Calculated properties

## Zn2PCl (Pna2_1)
r²SCAN results
optical dielectric constant calculated with r2SCAN: 5.38